DFT results

Within mBEEF, the Ti2Te(110) surface [I4/mmm] (12.3 Å slab) is found to have a density of states within about 0.2 eV of the Fermi level of 1.139 states/eV per atom.